{"compound": "Ga1 In1 S1 Se2", "space_group": "Cc, No. 9", "method": "HSE06", "remark": "doubtful: it includes the strain energy of another functional's geometry", "energy of mixing from In2SSe2 and Ga2SSe2 in the I41md structure [meV/atom]": -2.614}